Calculated properties

Nb5GaSn2 (space group I4/mcm, #140), r2SCAN structure by HSE06 + Boltzmann transport with a constant relaxation time (remark: the same calculation in r2SCAN missed its lab check on Hall coefficients for a constant mean free path) -> ordinary weak-field Hall coefficient at 295 K (negative if electron-like) (field along a) 2.19 ×10⁻¹⁰ m³/C, ordinary weak-field Hall coefficient at 295 K (negative if electron-like) (field along c) -17.4 ×10⁻¹⁰ m³/C, ordinary weak-field Hall coefficient at 295 K (negative if electron-like) (averaged over directions) -4.34 ×10⁻¹⁰ m³/C
Chevrel phase LiMo6Se8 (space group R-3), r2SCAN structure by LAK + Boltzmann transport with a constant mean free path (remark: the same calculation in r2SCAN missed its lab check; the mean Hall coefficient's sign depends on the scattering that is assumed) -> ordinary weak-field Hall coefficient at 295 K (negative if electron-like) (field along a) 4.02 ×10⁻¹⁰ m³/C, ordinary weak-field Hall coefficient at 295 K (negative if electron-like) (field along c) -1.40 ×10⁻¹⁰ m³/C, ordinary weak-field Hall coefficient at 295 K (negative if electron-like) (averaged over directions) 2.21 ×10⁻¹⁰ m³/C
CaZn2 (space group P6_3/mmc, #194), r2SCAN structure by LAK + Boltzmann transport with a constant mean free path (remark: the same calculation in r2SCAN missed its lab check) -> ordinary weak-field Hall coefficient at 295 K (negative if electron-like) (field along a) 2.53 ×10⁻¹⁰ m³/C, ordinary weak-field Hall coefficient at 295 K (negative if electron-like) (field along c) 1.07 ×10⁻¹⁰ m³/C, ordinary weak-field Hall coefficient at 295 K (negative if electron-like) (averaged over directions) 2.04 ×10⁻¹⁰ m³/C
Ta5B6 (space group Cmmm, #65), r2SCAN structure, axes a < c < b by PBEsol + Boltzmann transport with a constant mean free path (remark: the same calculation in r2SCAN missed its lab check) -> ordinary weak-field Hall coefficient at 295 K (negative if electron-like) (field along a) -4.92 ×10⁻¹⁰ m³/C, ordinary weak-field Hall coefficient at 295 K (negative if electron-like) (field along b) -2.74 ×10⁻¹⁰ m³/C, ordinary weak-field Hall coefficient at 295 K (negative if electron-like) (field along c) -0.689 ×10⁻¹⁰ m³/C, ordinary weak-field Hall coefficient at 295 K (negative if electron-like) (averaged over directions) -2.78 ×10⁻¹⁰ m³/C
CaAu4Cd2 (space group I4/mmm), r2SCAN structure by PBEsol + Boltzmann transport with a constant relaxation time (remark: the same calculation in r2SCAN missed its lab check on Hall coefficients for a constant mean free path; a component's sign depends on the scattering that is assumed) -> ordinary weak-field Hall coefficient at 295 K (negative if electron-like) (field along a) 1.93 ×10⁻¹⁰ m³/C, ordinary weak-field Hall coefficient at 295 K (negative if electron-like) (field along c) 4.09 ×10⁻¹⁰ m³/C, ordinary weak-field Hall coefficient at 295 K (negative if electron-like) (averaged over directions) 2.65 ×10⁻¹⁰ m³/C
KCu4As2 (space group R-3m, #166), r2SCAN structure by PBEsol + Boltzmann transport with a constant mean free path (remark: the same calculation in r2SCAN missed its lab check; the mean Hall coefficient's sign depends on the scattering that is assumed; so anisotropic that a polycrystal's value can lie far from the mean; numerically unsure, as it hardly conducts in one direction) -> ordinary weak-field Hall coefficient at 295 K (negative if electron-like) (field along a) 16.6 ×10⁻¹⁰ m³/C, ordinary weak-field Hall coefficient at 295 K (negative if electron-like) (field along c) 4.36 ×10⁻¹⁰ m³/C, ordinary weak-field Hall coefficient at 295 K (negative if electron-like) (averaged over directions) 12.5 ×10⁻¹⁰ m³/C
Ni2P (dinickel phosphide) (space group P-62m, #189), r2SCAN structure by HSE06 + Boltzmann transport with a constant relaxation time (remark: the same calculation in r2SCAN missed its lab check on Hall coefficients for a constant mean free path; a component's sign depends on the scattering that is assumed) -> ordinary weak-field Hall coefficient at 295 K (negative if electron-like) (field along a) 2.13 ×10⁻¹⁰ m³/C, ordinary weak-field Hall coefficient at 295 K (negative if electron-like) (field along c) -1.07 ×10⁻¹⁰ m³/C, ordinary weak-field Hall coefficient at 295 K (negative if electron-like) (averaged over directions) 1.06 ×10⁻¹⁰ m³/C
ullmannite-type PdSbS (space group P213), r2SCAN structure by LAK + Boltzmann transport with a constant mean free path (remark: the same calculation in r2SCAN missed its lab check; the mean Hall coefficient's sign depends on the scattering that is assumed) -> ordinary weak-field Hall coefficient at 295 K (negative if electron-like) 9.68 ×10⁻¹⁰ m³/C
cubic Laves phase HfMo2, r2SCAN structure by HSE06 + Boltzmann transport with a constant relaxation time (remark: the same calculation in r2SCAN missed its lab check on Hall coefficients for a constant mean free path) -> ordinary weak-field Hall coefficient at 295 K (negative if electron-like) 0.789 ×10⁻¹⁰ m³/C
Pd5SnP (space group P4/mmm, #123), r2SCAN structure by PBEsol + Boltzmann transport with a constant mean free path (remark: the same calculation in r2SCAN missed its lab check; the mean Hall coefficient's sign depends on the scattering that is assumed) -> ordinary weak-field Hall coefficient at 295 K (negative if electron-like) (field along a) -0.831 ×10⁻¹⁰ m³/C, ordinary weak-field Hall coefficient at 295 K (negative if electron-like) (field along c) -3.26 ×10⁻¹⁰ m³/C, ordinary weak-field Hall coefficient at 295 K (negative if electron-like) (averaged over directions) -1.64 ×10⁻¹⁰ m³/C
SrAg (space group Pnma, #62), r2SCAN structure, axes b < c < a by LAK + Boltzmann transport with a constant mean free path (remark: the same calculation in r2SCAN missed its lab check) -> ordinary weak-field Hall coefficient at 295 K (negative if electron-like) (field along a) 3.24 ×10⁻¹⁰ m³/C, ordinary weak-field Hall coefficient at 295 K (negative if electron-like) (field along b) -1.26 ×10⁻¹⁰ m³/C, ordinary weak-field Hall coefficient at 295 K (negative if electron-like) (field along c) -0.145 ×10⁻¹⁰ m³/C, ordinary weak-field Hall coefficient at 295 K (negative if electron-like) (averaged over directions) 0.611 ×10⁻¹⁰ m³/C
LuCu2 (space group Imma), r2SCAN structure, axes a < b < c by LAK + Boltzmann transport with a constant mean free path (remark: the same calculation in r2SCAN missed its lab check) -> ordinary weak-field Hall coefficient at 295 K (negative if electron-like) (field along a) -0.437 ×10⁻¹⁰ m³/C, ordinary weak-field Hall coefficient at 295 K (negative if electron-like) (field along b) 0.418 ×10⁻¹⁰ m³/C, ordinary weak-field Hall coefficient at 295 K (negative if electron-like) (field along c) 1.42 ×10⁻¹⁰ m³/C, ordinary weak-field Hall coefficient at 295 K (negative if electron-like) (averaged over directions) 0.466 ×10⁻¹⁰ m³/C
YRuB2 (space group Pnma), r2SCAN structure, axes b < a < c by r2SCAN + SOC + Boltzmann transport with a constant mean free path (remark: the same calculation in r2SCAN missed its lab check) -> ordinary weak-field Hall coefficient at 295 K (negative if electron-like) (field along a) 3.26 ×10⁻¹⁰ m³/C, ordinary weak-field Hall coefficient at 295 K (negative if electron-like) (field along b) 6.82 ×10⁻¹⁰ m³/C, ordinary weak-field Hall coefficient at 295 K (negative if electron-like) (field along c) 3.00 ×10⁻¹⁰ m³/C, ordinary weak-field Hall coefficient at 295 K (negative if electron-like) (averaged over directions) 4.36 ×10⁻¹⁰ m³/C
NbPS (space group Immm, #71), r2SCAN structure, axes a < b < c by r2SCAN + SOC + Boltzmann transport with a constant mean free path (remark: the same calculation in r2SCAN missed its lab check; so anisotropic that a polycrystal's value can lie far from the mean) -> ordinary weak-field Hall coefficient at 295 K (negative if electron-like) (field along a) 2.17 ×10⁻¹⁰ m³/C, ordinary weak-field Hall coefficient at 295 K (negative if electron-like) (field along b) -14.1 ×10⁻¹⁰ m³/C, ordinary weak-field Hall coefficient at 295 K (negative if electron-like) (field along c) -2.25 ×10⁻¹⁰ m³/C, ordinary weak-field Hall coefficient at 295 K (negative if electron-like) (averaged over directions) -4.71 ×10⁻¹⁰ m³/C
SrIr2B2 (space group Fddd), r2SCAN structure, axes a < b < c by PBEsol + Boltzmann transport with a constant mean free path (remark: the same calculation in r2SCAN missed its lab check; the mean Hall coefficient's sign depends on the scattering that is assumed; so anisotropic that a polycrystal's value can lie far from the mean) -> ordinary weak-field Hall coefficient at 295 K (negative if electron-like) (field along a) 23.7 ×10⁻¹⁰ m³/C, ordinary weak-field Hall coefficient at 295 K (negative if electron-like) (field along b) 2.40 ×10⁻¹⁰ m³/C, ordinary weak-field Hall coefficient at 295 K (negative if electron-like) (field along c) -7.26 ×10⁻¹⁰ m³/C, ordinary weak-field Hall coefficient at 295 K (negative if electron-like) (averaged over directions) 6.28 ×10⁻¹⁰ m³/C
Ru2P (diruthenium phosphide) (space group Pnma, #62), r2SCAN structure, axes b < a < c by r2SCAN + Boltzmann transport with a constant mean free path (remark: this method missed its lab check; a component's sign depends on the scattering that is assumed; the bands' parts of the mean Hall coefficient nearly cancel, so unequal scattering could change even its sign) -> ordinary weak-field Hall coefficient at 295 K (negative if electron-like) (field along a) 2.38 ×10⁻¹⁰ m³/C, ordinary weak-field Hall coefficient at 295 K (negative if electron-like) (field along b) -5.49 ×10⁻¹⁰ m³/C, ordinary weak-field Hall coefficient at 295 K (negative if electron-like) (field along c) -0.289 ×10⁻¹⁰ m³/C, ordinary weak-field Hall coefficient at 295 K (negative if electron-like) (averaged over directions) -1.13 ×10⁻¹⁰ m³/C
ScOs3B4 (space group Cmcm, #63), r2SCAN structure, axes a < c < b by PBEsol + Boltzmann transport with a constant relaxation time (remark: the same calculation in r2SCAN missed its lab check on Hall coefficients for a constant mean free path; the mean Hall coefficient's sign depends on the scattering that is assumed; so anisotropic that a polycrystal's value can lie far from the mean; numerically unsure, as it hardly conducts in one direction) -> ordinary weak-field Hall coefficient at 295 K (negative if electron-like) (field along a) 3.75 ×10⁻¹⁰ m³/C, ordinary weak-field Hall coefficient at 295 K (negative if electron-like) (field along b) 0.414 ×10⁻¹⁰ m³/C, ordinary weak-field Hall coefficient at 295 K (negative if electron-like) (field along c) -10.6 ×10⁻¹⁰ m³/C, ordinary weak-field Hall coefficient at 295 K (negative if electron-like) (averaged over directions) -2.15 ×10⁻¹⁰ m³/C
Y2BiO2 (space group I4/mmm, #139), r2SCAN structure by HSE06 + Boltzmann transport with a constant mean free path (remark: the same calculation in r2SCAN missed its lab check; may not be converged; so anisotropic that a polycrystal's value can lie far from the mean; numerically unsure, as it hardly conducts in one direction) -> ordinary weak-field Hall coefficient at 295 K (negative if electron-like) (field along a) -4.91 ×10⁻¹⁰ m³/C, ordinary weak-field Hall coefficient at 295 K (negative if electron-like) (field along c) 0.009 ×10⁻¹⁰ m³/C, ordinary weak-field Hall coefficient at 295 K (negative if electron-like) (averaged over directions) -3.27 ×10⁻¹⁰ m³/C
Li3Zn2Sn4 (space group P63/mmc), r2SCAN structure by HSE06 + Boltzmann transport with a constant mean free path (remark: the same calculation in r2SCAN missed its lab check) -> ordinary weak-field Hall coefficient at 295 K (negative if electron-like) (field along a) 11.7 ×10⁻¹⁰ m³/C, ordinary weak-field Hall coefficient at 295 K (negative if electron-like) (field along c) 13.7 ×10⁻¹⁰ m³/C, ordinary weak-field Hall coefficient at 295 K (negative if electron-like) (averaged over directions) 12.4 ×10⁻¹⁰ m³/C
Ag2ScAl (space group Fm-3m), r2SCAN structure by LAK + Boltzmann transport with a constant relaxation time (remark: the same calculation in r2SCAN missed its lab check on Hall coefficients for a constant mean free path) -> ordinary weak-field Hall coefficient at 295 K (negative if electron-like) 0.032 ×10⁻¹⁰ m³/C
AuCu3-type ScIn3, r2SCAN structure by LAK + Boltzmann transport with a constant mean free path (remark: the same calculation in r2SCAN missed its lab check) -> ordinary weak-field Hall coefficient at 295 K (negative if electron-like) -2.67 ×10⁻¹⁰ m³/C
GeP3 (germanium triphosphide) (space group R-3m, #166), r2SCAN structure by r2SCAN + Boltzmann transport with a constant mean free path (remark: this method missed its lab check) -> ordinary weak-field Hall coefficient at 295 K (negative if electron-like) (field along a) -2.19 ×10⁻¹⁰ m³/C, ordinary weak-field Hall coefficient at 295 K (negative if electron-like) (field along c) -2.29 ×10⁻¹⁰ m³/C, ordinary weak-field Hall coefficient at 295 K (negative if electron-like) (averaged over directions) -2.22 ×10⁻¹⁰ m³/C
Ca3Hg2 (space group P4/mbm, #127), r2SCAN structure by HSE06 + Boltzmann transport with a constant mean free path (remark: the same calculation in r2SCAN missed its lab check) -> ordinary weak-field Hall coefficient at 295 K (negative if electron-like) (field along a) -1.22 ×10⁻¹⁰ m³/C, ordinary weak-field Hall coefficient at 295 K (negative if electron-like) (field along c) 4.50 ×10⁻¹⁰ m³/C, ordinary weak-field Hall coefficient at 295 K (negative if electron-like) (averaged over directions) 0.689 ×10⁻¹⁰ m³/C
AuPb3 (space group I-42m, #121), r2SCAN structure by r2SCAN + Boltzmann transport with a constant mean free path (remark: this method missed its lab check; a component's sign depends on the scattering that is assumed; the bands' parts of the mean Hall coefficient nearly cancel, so unequal scattering could change even its sign) -> ordinary weak-field Hall coefficient at 295 K (negative if electron-like) (field along a) 1.08 ×10⁻¹⁰ m³/C, ordinary weak-field Hall coefficient at 295 K (negative if electron-like) (field along c) -0.456 ×10⁻¹⁰ m³/C, ordinary weak-field Hall coefficient at 295 K (negative if electron-like) (averaged over directions) 0.571 ×10⁻¹⁰ m³/C
LaRhZn (space group Pnma, #62), r2SCAN structure, axes b < a < c by r2SCAN + Boltzmann transport with a constant mean free path (remark: this method missed its lab check; a component's sign depends on the scattering that is assumed; so anisotropic that a polycrystal's value can lie far from the mean) -> ordinary weak-field Hall coefficient at 295 K (negative if electron-like) (field along a) -9.04 ×10⁻¹⁰ m³/C, ordinary weak-field Hall coefficient at 295 K (negative if electron-like) (field along b) -1.47 ×10⁻¹⁰ m³/C, ordinary weak-field Hall coefficient at 295 K (negative if electron-like) (field along c) -0.802 ×10⁻¹⁰ m³/C, ordinary weak-field Hall coefficient at 295 K (negative if electron-like) (averaged over directions) -3.77 ×10⁻¹⁰ m³/C
YRu4Sn6 (space group I-42m, #121), r2SCAN structure by LAK + Boltzmann transport with a constant relaxation time (remark: the same calculation in r2SCAN missed its lab check on Hall coefficients for a constant mean free path) -> ordinary weak-field Hall coefficient at 295 K (negative if electron-like) (field along a) 2.95 ×10⁻¹⁰ m³/C, ordinary weak-field Hall coefficient at 295 K (negative if electron-like) (field along c) 14.4 ×10⁻¹⁰ m³/C, ordinary weak-field Hall coefficient at 295 K (negative if electron-like) (averaged over directions) 6.76 ×10⁻¹⁰ m³/C
C49 HfSi2 (space group Cmcm), axes c < a < b by r2SCAN + Boltzmann transport with electron-phonon scattering (remark: this method missed its lab check on Hall coefficients for a constant mean free path; so anisotropic that a polycrystal's value can lie far from the mean) -> ordinary weak-field Hall coefficient at 295 K (negative if electron-like) (field along a) -17.8 ×10⁻¹⁰ m³/C, ordinary weak-field Hall coefficient at 295 K (negative if electron-like) (field along b) -1.41 ×10⁻¹⁰ m³/C, ordinary weak-field Hall coefficient at 295 K (negative if electron-like) (field along c) -21.1 ×10⁻¹⁰ m³/C, ordinary weak-field Hall coefficient at 295 K (negative if electron-like) (averaged over directions) -13.5 ×10⁻¹⁰ m³/C, phonon-limited Hall mobility at 295 K (from the means over directions) 83 cm²/(V s)
NiRhAs (space group P4/nmm, #129), r2SCAN structure by r2SCAN + Boltzmann transport with a constant mean free path (remark: this method missed its lab check; the bands' parts of the mean Hall coefficient nearly cancel, so unequal scattering could change even its sign) -> ordinary weak-field Hall coefficient at 295 K (negative if electron-like) (field along a) -4.20 ×10⁻¹⁰ m³/C, ordinary weak-field Hall coefficient at 295 K (negative if electron-like) (field along c) 0.764 ×10⁻¹⁰ m³/C, ordinary weak-field Hall coefficient at 295 K (negative if electron-like) (averaged over directions) -2.54 ×10⁻¹⁰ m³/C
TiGeSb (space group P4/nmm, #129), r2SCAN structure by r2SCAN + SOC + Boltzmann transport with a constant relaxation time (remark: the same calculation in r2SCAN missed its lab check on Hall coefficients for a constant mean free path; a component's sign depends on the scattering that is assumed; so anisotropic that a polycrystal's value can lie far from the mean) -> ordinary weak-field Hall coefficient at 295 K (negative if electron-like) (field along a) -1.38 ×10⁻¹⁰ m³/C, ordinary weak-field Hall coefficient at 295 K (negative if electron-like) (field along c) 2.47 ×10⁻¹⁰ m³/C, ordinary weak-field Hall coefficient at 295 K (negative if electron-like) (averaged over directions) -0.097 ×10⁻¹⁰ m³/C
Mg3Ir (space group P6_3/mmc, #194), r2SCAN structure by HSE06 + Boltzmann transport with a constant relaxation time (remark: the same calculation in r2SCAN missed its lab check on Hall coefficients for a constant mean free path) -> ordinary weak-field Hall coefficient at 295 K (negative if electron-like) (field along a) 1.82 ×10⁻¹⁰ m³/C, ordinary weak-field Hall coefficient at 295 K (negative if electron-like) (field along c) 3.55 ×10⁻¹⁰ m³/C, ordinary weak-field Hall coefficient at 295 K (negative if electron-like) (averaged over directions) 2.40 ×10⁻¹⁰ m³/C
Sc4Ir7Ge6 (space group Im-3m, #229), r2SCAN structure by HSE06 + Boltzmann transport with a constant relaxation time (remark: the same calculation in r2SCAN missed its lab check on Hall coefficients for a constant mean free path) -> ordinary weak-field Hall coefficient at 295 K (negative if electron-like) -2.64 ×10⁻¹⁰ m³/C
LuPb3 (space group Pm-3m, #221), r2SCAN structure by r2SCAN + SOC + Boltzmann transport with a constant relaxation time (remark: the same calculation in r2SCAN missed its lab check on Hall coefficients for a constant mean free path) -> ordinary weak-field Hall coefficient at 295 K (negative if electron-like) 4.78 ×10⁻¹⁰ m³/C